gaseous YCl3(py)⁺, doublet, cation of: trichloro(pyridine)yttrium by ωB97X-D3(BJ) => shortest distance from the central yttrium atom to a ligand chlorine atom 2.399 Å, largest Y–Cl separation between centre and ligand 2.548 Å, Y–N distance 2.333 Å, minimum bond angle θ(Cl–Y–Cl) 62 degrees, largest chlorine–yttrium–chlorine bond angle 131 degrees, smallest angle subtended at yttrium by its chlorine and nitrogen neighbours 109 degrees